DFT results

crystal; space group; case; functional; remark; thermopower S with 1e+18 carriers/cm³ at 600 K [μV/K]; thermopower S with 1e+19 carriers/cm³ at 600 K [μV/K]; thermopower S with 1e+20 carriers/cm³ at 600 K [μV/K]; thermopower S with 1e+21 carriers/cm³ at 600 K [μV/K]
Sr4P2Te; Fd-3m, No. 227; electrons; r2SCAN+SOC; -; -498; -303; -132; -31
bismuth indium oxide (BiInO3); Pnma, No. 62; electrons; HSE06+SOC; -; -673; -475; -284; -120
IrSbTe; P213, No. 198; electrons; r2SCAN+SOC; The undoped crystal's own electrons and holes change the coefficient by 10 μV/K or more up to 10¹⁹ per cm³ at 900 K, and the second set's often at heavier doping and lower temperature too. Those values hang on the gap, and on giving electrons and holes the same relaxation time. r2SCAN usually makes a gap too narrow. HSE06 gives these bands a gap of 1.22 eV; -575; -380; -199; -103
SrSi7N10; Pc; holes; HSE06+SOC; -; 722; 524; 326; 138
Sr7HfB6O18; R-3, No. 148; holes; HSE06+SOC; The holes are so heavy that they may hop rather than move in bands, which the calculation assumes; 811; 612; 414; 215
LiBrO4·3H2O; P63mc; electrons; HSE06+SOC; -; -561; -364; -178; -49
MgAg2SiSe3S; Cm, No. 8; holes; r2SCAN+SOC; -; 686; 488; 294; 124
hexagonal antiperovskite Ba3SbN; P63/mmc, No. 194; electrons; r2SCAN+SOC; The undoped crystal's own electrons and holes change the coefficient by 10 μV/K or more up to 10¹⁸ per cm³ at 900 K, and the second set's often at heavier doping and lower temperature too. Those values hang on the gap, and on giving electrons and holes the same relaxation time. r2SCAN usually makes a gap too narrow. HSE06 gives these bands a gap of 1.30 eV; -554; -358; -179; -84
silver scandium hafnium sulfide (Ag2Sc2HfS6); P-31m, No. 162; holes; r2SCAN+SOC; The undoped crystal's own electrons and holes change the coefficient by 10 μV/K or more up to 10¹⁸ per cm³ at 900 K, and the second set's often at heavier doping and lower temperature too. Those values hang on the gap, and on giving electrons and holes the same relaxation time. r2SCAN usually makes a gap too narrow. HSE06 gives these bands a gap of 1.82 eV; 697; 499; 301; 110
silver tin phosphide (Ag3SnP7); P21/m, No. 11; electrons; HSE06+SOC; -; -580; -384; -203; -64
SnBaSi2O6; Cmcm, No. 63; electrons; HSE06+SOC; -; -624; -426; -235; -84
monoclinic ZrLi2O3; -; holes; HSE06+SOC; -; 805; 607; 411; 231
rubidium potassium palladium fluoride (RbK2PdF5); P4/mbm, No. 127; electrons; HSE06+SOC; The electrons are so heavy that they may hop rather than move in bands, which the calculation assumes; -813; -614; -416; -211
copper scandium sulfide (Cu3ScS3); R-3, No. 148; holes; HSE06+SOC; -; 661; 463; 275; 106
cubic perovskite GaLaO3; -; electrons; r2SCAN+SOC; -; -584; -387; -198; -59
SnSr2SeS3; Ama2, No. 40; holes; r2SCAN+SOC; -; 673; 475; 280; 99